DFT results

Within LDA, TiPt$_{3}$SSe$_{7}$ (Pm, No. 6) (+1.6% uniaxial strain parallel to [010]) is found to have a density of states within about 0.4 eV of the Fermi level of 0.242 states/eV per atom.

Within r²SCAN, W3Mo5N8 (P-6m2) (+1.5% uniaxial strain along [0001], other dimensions held) is found to have a density of states within about 0.4 eV of the Fermi level of 0.372 states/eV per atom, an energy relative to the unstrained cell of 5.145 meV/atom and a uniaxial stress, positive in tension of 10.98 GPa.

CaMg (Pm$\bar{3}$m, No. 221) was studied in r²SCAN+rVV10, where its density of states within about 0.4 eV of the Fermi level equals 0.771 states/eV per atom.

Within PBEsol, Ta$_{3}$VSe$_{10}$ (Cm, No. 8) is found to have a density of states within about 0.4 eV of the Fermi level of 0.516 states/eV per atom.

Ir2Hg2O7 (Fd-3m) was studied in PBEsol (remark: doubtful: the average over energy may be far from the value at the Fermi level itself, and can even change the other way), where its density of states within about 0.4 eV of the Fermi level equals 0.587 states/eV per atom.

NbWMo$_{2}$Ge$_{8}$ (Pmmm, No. 47) was studied in PBE+rVV10L, where its density of states within about 0.4 eV of the Fermi level equals 0.306 states/eV per atom.

Within PBE, Li$_{3}$FeN$_{2}$ (Ibam, No. 72) is found to have a density of states within about 0.4 eV of the Fermi level of 0.343 states/eV per atom, a spin polarisation near the Fermi level of -41.00 % and a largest spin moment on one atom of 0.763 μB.

Within rev-vdW-DF2, PbSiCSn (P3m1, No. 156) is found to have a density of states within about 0.4 eV of the Fermi level of 0.341 states/eV per atom.

Within vdW-DF, Hf3V2Se6Te4 (P3m1) is found to have a density of states within about 0.4 eV of the Fermi level of 0.417 states/eV per atom, a spin polarisation near the Fermi level of 51.40 % and a largest spin moment on one atom of 1.506 μB.

Within PBEsol, Mo3CrN4 (C2/m) (at 10 GPa) is found to have a density of states within about 0.4 eV of the Fermi level of 0.526 states/eV per atom and a largest spin moment on one atom of 0.797 μB.

Within PBE, Ti$_{5}$Nb$_{2}$N$_{7}$ (C2/m, No. 12) is found to have a density of states within about 0.4 eV of the Fermi level of 0.428 states/eV per atom.

Within r²SCAN, MnPdGe (P$\bar{6}$2m, No. 189) (ferromagnetic order) is found to have a density of states within about 0.4 eV of the Fermi level of 0.398 states/eV per atom, a spin polarisation near the Fermi level of -15.30 % and a largest spin moment on one atom of 3.913 μB.

Within LDA, Mo$_{3}$Si$_{5}$C$_{8}$ (P3m1, No. 156) (biaxial ε$_{∥}$ = +0.75%, (0001) plane) is found to have a density of states within about 0.4 eV of the Fermi level of 0.403 states/eV per atom, an energy relative to the unstrained cell of 1.273 meV/atom and a mean in-plane stress, positive in tension of 3.488 GPa.

Within PBE, Ta3W2Cr3N4 (P4mm) (-1.2% biaxial strain in the (001) plane) is found to have a density of states within about 0.4 eV of the Fermi level of 0.370 states/eV per atom, an energy relative to the unstrained cell of 7.475 meV/atom and a mean in-plane stress, positive in tension of -8.970 GPa.

WMo$_{3}$Se$_{3}$Te$_{5}$ (Pm, No. 6) (biaxial ε$_{∥}$ = +1.5%, (001) plane) was studied in r²SCAN+D3(BJ), where its density of states within about 0.4 eV of the Fermi level equals 0.278 states/eV per atom, its energy relative to the unstrained cell equals 5.705 meV/atom and its mean in-plane stress, positive in tension equals 2.481 GPa.

HfW3O8 (C2/m) was studied in PBEsol, where its density of states within about 0.4 eV of the Fermi level equals 0.440 states/eV per atom.

W$_{3}$SnSSe$_{7}$ (P3m1, No. 156) was studied in GFN1-xTB (tight binding) (remark: doubtful: it relaxed to a cell whose proportions differ from the given one's by over 8%), where its density of states within about 0.4 eV of the Fermi level equals 0.148 states/eV per atom.

PdNiAg2 (Pmmm) (spins ferromagnetic) was studied in PBE (remark: doubtful), where its density of states within about 0.4 eV of the Fermi level equals 0.945 states/eV per atom and its spin polarisation near the Fermi level equals -47.96 %.

Within PBEsol, CrOsO$_{6}$ (P4/mbm, No. 127) (biaxial ε$_{∥}$ = -0.5%, (001) plane) is found to have a density of states within about 0.4 eV of the Fermi level of 0.454 states/eV per atom, an energy relative to the unstrained cell of 0.634 meV/atom and a mean in-plane stress, positive in tension of -1.346 GPa.

Within r²SCAN, Zr$_{3}$Ti$_{3}$WN$_{7}$ (Cm, No. 8) is found to have a density of states within about 0.4 eV of the Fermi level of 0.433 states/eV per atom.

Within optB86b-vdW, Sn$_{2}$CdO$_{3}$ (Cmm2, No. 35) (constrained to the Sn$_{2}$CuO$_{3}$ lattice) is found to have a density of states within about 0.4 eV of the Fermi level of 0.087 states/eV per atom.

Within AM05, ZrTi$_{3}$Si$_{4}$ (Cc, No. 9) (biaxial ε$_{∥}$ = +1.5%, (001) plane) is found to have a density of states within about 0.4 eV of the Fermi level of 0.424 states/eV per atom.

Si$_{2}$CGe (P3m1, No. 156) (biaxial ε$_{∥}$ = +3%, (0001) plane) was studied in RPBE, where its density of states within about 0.4 eV of the Fermi level equals 0.146 states/eV per atom.

WAsBr (P3m1, No. 156) was studied in MS2, where its density of states within about 0.4 eV of the Fermi level equals 0.421 states/eV per atom.